First-principles data

vdW-DF2 predicts that ZnRhTe [F-43m] (-1.2% biaxial strain in the (110) plane) has a density of states within about 0.2 eV of the Fermi level of 0.610 states/eV per atom, a mean Fermi velocity of 5.077 10⁵ m/s, an energy relative to the unstrained cell of 1.232 meV/atom and a mean in-plane stress, positive in tension of -0.699 GPa.